DFT results

Compound  Symmetry  Functional  Result
tetragonal Pt2MnTa  No. 123  r2SCAN  free-carrier plasma energy without interband screening 4.23 eV; smallest principal value of unscreened ħω_p 4.01 eV; lowest bulk plasmon energy 14.10 eV; solar absorptance of an opaque sample 43 %; luminous transmittance T_lum for a 10 nm thin film 14 %; width of the hyperbolic frequency range 0.00 eV
Rh9Ir2Pd  P4/mmm  r2SCAN  free-carrier plasma energy without interband screening 7.16 eV; smallest principal value of unscreened ħω_p 6.00 eV; lowest bulk plasmon energy 9.00 eV; plasmonic quality factor −ε_1/ε_2 at 633 nm 1.1; solar absorptance of an opaque sample 17 %; luminous transmittance T_lum for a 10 nm thin film 10 %
orthorhombic RhNiY2  No. 38  r2SCAN  free-carrier plasma energy without interband screening 3.96 eV; smallest principal value of unscreened ħω_p 3.30 eV; lowest bulk plasmon energy 9.59 eV; plasmonic quality factor −ε_1/ε_2 at 633 nm 0.16; solar absorptance of an opaque sample 42 %; luminous transmittance T_lum for a 10 nm thin film 21 %
PuMn2Si2  I4/mmm  r2SCAN  free-carrier plasma energy without interband screening 1.52 eV; lowest bulk plasmon energy 16.25 eV; solar absorptance of an opaque sample 48 %; luminous transmittance T_lum for a 10 nm thin film 23 %; mean imaginary part of the interband dielectric function from 800 to 2500 nm 29
monoclinic Zn2Cu2Ir  No. 15  r2SCAN  free-carrier plasma energy without interband screening 4.90 eV; smallest principal value of unscreened ħω_p 4.27 eV; lowest bulk plasmon energy 14.56 eV; plasmonic quality factor −ε_1/ε_2 at 633 nm 0.44; solar absorptance of an opaque sample 36 %; luminous transmittance T_lum for a 10 nm thin film 28 %
cubic IrV6Si  No. 200  r2SCAN  free-carrier plasma energy without interband screening 3.12 eV; lowest bulk plasmon energy 17.65 eV; plasmonic quality factor −ε_1/ε_2 at 633 nm 0.26; solar absorptance of an opaque sample 34 %; luminous transmittance T_lum for a 10 nm thin film 13 %; mean imaginary part of the interband dielectric function from 800 to 2500 nm 59
orthorhombic CoZrSi3  No. 65  r2SCAN  free-carrier plasma energy without interband screening 3.59 eV; smallest principal value of unscreened ħω_p 2.18 eV; lowest bulk plasmon energy 19.09 eV; solar absorptance of an opaque sample 48 %; luminous transmittance T_lum for a 10 nm thin film 23 %; width of the hyperbolic frequency range 0.00 eV
hexagonal ZnPd2Mg3Y3  No. 189  r2SCAN  free-carrier plasma energy without interband screening 3.92 eV; smallest principal value of unscreened ħω_p 2.90 eV; lowest bulk plasmon energy 12.03 eV; plasmonic quality factor −ε_1/ε_2 at 633 nm 0.50; solar absorptance of an opaque sample 34 %; luminous transmittance T_lum for a 10 nm thin film 29 %
hexagonal PdNdSb  No. 194  r2SCAN  free-carrier plasma energy without interband screening 1.86 eV; smallest principal value of unscreened ħω_p 1.22 eV; lowest bulk plasmon energy 13.32 eV; solar absorptance of an opaque sample 51 %; luminous transmittance T_lum for a 10 nm thin film 31 %; width of the hyperbolic frequency range 0.10 eV
monoclinic ScLa2CaSe4  No. 10  r2SCAN+rVV10  free-carrier plasma energy without interband screening 4.04 eV; smallest principal value of unscreened ħω_p 3.87 eV; lowest bulk plasmon energy 11.22 eV; solar absorptance of an opaque sample 50 %; luminous transmittance T_lum for a 10 nm thin film 78 %; width of the hyperbolic frequency range 0.00 eV
hexagonal CuNi6Fe  No. 187  r2SCAN  free-carrier plasma energy without interband screening 6.16 eV; plasmonic quality factor −ε_1/ε_2 at 633 nm 0.51; solar absorptance of an opaque sample 30 %; luminous transmittance T_lum for a 10 nm thin film 18 %; width of the hyperbolic frequency range 0.00 eV; mean imaginary part of the interband dielectric function from 800 to 2500 nm 38
tetragonal Pt4RhTa5  No. 123  r2SCAN  free-carrier plasma energy without interband screening 6.12 eV; smallest principal value of unscreened ħω_p 5.16 eV; lowest bulk plasmon energy 14.38 eV; plasmonic quality factor −ε_1/ε_2 at 633 nm 0.11; solar absorptance of an opaque sample 37 %; luminous transmittance T_lum for a 10 nm thin film 16 %
monoclinic Na2CsTe2  No. 11  r2SCAN+rVV10  free-carrier plasma energy without interband screening 2.08 eV; smallest principal value of unscreened ħω_p 0.02 eV; lowest bulk plasmon energy 1.44 eV; threshold photon energy ħω_ib for interband absorption 2.43 eV; width of the transparent region above the plasmon frequency 0.99 eV; solar absorptance of an opaque sample 77 %
Ba5Pt2Zn5  C2/m  r2SCAN  free-carrier plasma energy without interband screening 2.76 eV; smallest principal value of unscreened ħω_p 2.48 eV; lowest bulk plasmon energy 7.24 eV; plasmonic quality factor −ε_1/ε_2 at 633 nm 0.62; solar absorptance of an opaque sample 42 %; luminous transmittance T_lum for a 10 nm thin film 44 %
orthorhombic Zn2Ni2Nb  No. 65  r2SCAN  free-carrier plasma energy without interband screening 5.46 eV; smallest principal value of unscreened ħω_p 4.81 eV; lowest bulk plasmon energy 14.17 eV; plasmonic quality factor −ε_1/ε_2 at 633 nm 0.54; solar absorptance of an opaque sample 34 %; luminous transmittance T_lum for a 10 nm thin film 25 %
orthorhombic Pd2NiTa  No. 59  r2SCAN  free-carrier plasma energy without interband screening 3.87 eV; smallest principal value of unscreened ħω_p 3.15 eV; lowest bulk plasmon energy 9.83 eV; solar absorptance of an opaque sample 44 %; luminous transmittance T_lum for a 10 nm thin film 15 %; width of the hyperbolic frequency range 0.00 eV
tetragonal Ga2Rh4FeCr  No. 123  r2SCAN  free-carrier plasma energy without interband screening 1.95 eV; smallest principal value of unscreened ħω_p 1.87 eV; lowest bulk plasmon energy 14.62 eV; solar absorptance of an opaque sample 45 %; luminous transmittance T_lum for a 10 nm thin film 18 %; width of the hyperbolic frequency range 0.00 eV
orthorhombic Zn9Pt2Ba3  No. 71  r2SCAN  free-carrier plasma energy without interband screening 4.02 eV; smallest principal value of unscreened ħω_p 2.89 eV; lowest bulk plasmon energy 9.84 eV; plasmonic quality factor −ε_1/ε_2 at 633 nm 0.45; solar absorptance of an opaque sample 38 %; luminous transmittance T_lum for a 10 nm thin film 36 %
Zr2IrPt5  Pbam  r2SCAN  free-carrier plasma energy without interband screening 3.34 eV; smallest principal value of unscreened ħω_p 3.12 eV; lowest bulk plasmon energy 12.96 eV; solar absorptance of an opaque sample 45 %; luminous transmittance T_lum for a 10 nm thin film 16 %; width of the hyperbolic frequency range 0.00 eV
orthorhombic Ni4MoW  No. 47  r2SCAN  free-carrier plasma energy without interband screening 5.22 eV; smallest principal value of unscreened ħω_p 3.68 eV; lowest bulk plasmon energy 14.42 eV; solar absorptance of an opaque sample 37 %; luminous transmittance T_lum for a 10 nm thin film 12 %; width of the hyperbolic frequency range 0.00 eV
tetragonal AlPt15Mg4  No. 123  r2SCAN  free-carrier plasma energy without interband screening 5.37 eV; smallest principal value of unscreened ħω_p 4.68 eV; lowest bulk plasmon energy 20.29 eV; plasmonic quality factor −ε_1/ε_2 at 633 nm 0.12; solar absorptance of an opaque sample 32 %; luminous transmittance T_lum for a 10 nm thin film 14 %
tetragonal Al2ZnCu5  No. 123  r2SCAN  free-carrier plasma energy without interband screening 8.71 eV; smallest principal value of unscreened ħω_p 8.65 eV; lowest bulk plasmon energy 2.08 eV; width of the transparent region above the plasmon frequency 0.00 eV; plasmonic quality factor −ε_1/ε_2 at 633 nm 1.8; solar absorptance of an opaque sample 24 %
orthorhombic Sn2InPt2RhY3  No. 38  r2SCAN  free-carrier plasma energy without interband screening 3.78 eV; smallest principal value of unscreened ħω_p 2.70 eV; lowest bulk plasmon energy 14.47 eV; solar absorptance of an opaque sample 51 %; luminous transmittance T_lum for a 10 nm thin film 23 %; width of the hyperbolic frequency range 0.00 eV
La2IrPt3Sn4  P-4m2  r2SCAN  free-carrier plasma energy without interband screening 3.89 eV; smallest principal value of unscreened ħω_p 2.32 eV; lowest bulk plasmon energy 12.53 eV; plasmonic quality factor −ε_1/ε_2 at 633 nm 0.01; solar absorptance of an opaque sample 45 %; luminous transmittance T_lum for a 10 nm thin film 31 %